Computed values

[r2SCAN+rVV10] ThAl4C4 (No. 87): calculated band gap = 0.15 eV
[evGW0] ordered BeGe0.5Si0.5N2 (No. 7): calculated band gap = 6.91 eV